Crystal & Symmetry & System & measured & Method & Remark & Result \\
\hline
wurtzite MgSe & P63mc & -2.25% uniaxial strain along [11-20] & unstrained MgSe (zinc blende, F-43m): band gap = 4.05 eV (300 K) & DFT-HSE06 & - & theoretical lowest direct bandgap 3.648 eV; directional harmonic mean hole mass ⟨1/m_h*⟩⁻¹ 0.684 m_0; energy difference ΔE with respect to the unstrained lattice 2.045 meV atom⁻¹; axial stress under uniaxial loading (tensile positive) -1.141 GPa \\
monoclinic ordered HfS1.5Se0.5 & Pm, monoclinic & - & - & rev-vdW-DF2 & - & theoretical lowest direct bandgap 0.886 eV \\
tetragonal AuGa2PSe2 & I-4m2, tetragonal & at the lattice parameters of AgGa2PSe2 & - & DFT-r2SCAN & doubtful: the gap is so narrow that the bands may be crossed or inverted & theoretical lowest direct bandgap 0.018 eV \\
C6Cl2N2S4 & P21/c & at 4 GPa & - & r2SCAN+D3(BJ) & - & theoretical lowest direct bandgap 0.793 eV \\
orthorhombic ordered Sc0.2In0.6Al0.2N & Imm2, orthorhombic & +1% isotropic strain within the (001) plane & - & DFT-HSE06 & - & theoretical lowest direct bandgap 1.609 eV; energy difference ΔE with respect to the unstrained lattice 1.291 meV atom⁻¹; average in-plane stress (σ_xx + σ_yy)/2 (tensile > 0) 1.437 GPa \\
monoclinic ordered Zn0.5Cd0.5Se2 & P21/c, monoclinic & - & - & CAM-B3LYP & - & theoretical lowest direct bandgap 4.630 eV \\
α-tin monoxide & P4/nmm, tetragonal & +2.4% shear deformation between [001] and [110] & unstrained SnO (P4/nmm): smallest direct gap = 2.5 eV & rVV10 & - & theoretical lowest direct bandgap 2.025 eV \\
monoclinic ordered Pb2CdTe2.5Se0.5 & C2/m, monoclinic & -2% isotropic strain within the (001) plane & - & DFT-HSE06 & doubtful & theoretical lowest direct bandgap 0.757 eV \\
AgCuBi2O2Se2 & P-4m2 & - & - & sX-LDA & - & theoretical lowest direct bandgap 1.396 eV \\
TeP2O6F2 & P-3 & +2% biaxial strain in the (0001) plane & - & HSE06+D3 & - & theoretical lowest direct bandgap 4.971 eV; energy difference ΔE with respect to the unstrained lattice 1.393 meV atom⁻¹; average in-plane stress (σ_xx + σ_yy)/2 (tensile > 0) 0.946 GPa \\
rhombohedral Pb3Nb2O8 & R-3m, rhombohedral & at the lattice parameters of Ba3Nb2O8 & - & PBEsol0 & - & theoretical lowest direct bandgap 5.053 eV \\
triclinic SrLaZnNbO6 & P1, triclinic & at the lattice parameters of BaLaZnNbO6 & - & GW (G0W0@r2SCAN) & - & theoretical lowest direct bandgap 5.383 eV \\